Simulation summary

crystal; space group; theory; result
SnGeSb2; R-3m; r2SCAN+rVV10; "states at the Fermi level per eV per atom of its element (Sn 5s) 0.084; states at the Fermi level per eV per atom of its element (Sn 5p) 0.27; states at the Fermi level per eV per atom of its element (Ge 4s) 0.10; states at the Fermi level per eV per atom of its element (Ge 4p) 0.23; states at the Fermi level per eV per atom of its element (Sb 5s) 0.035; states at the Fermi level per eV per atom of its element (Sb 5p) 0.45"
Sr2Ni; Pnma; r2SCAN+rVV10; "states at the Fermi level per eV per atom of its element (Sr 4d) 0.49; states at the Fermi level per eV per atom of its element (Ni 3d) 0.36"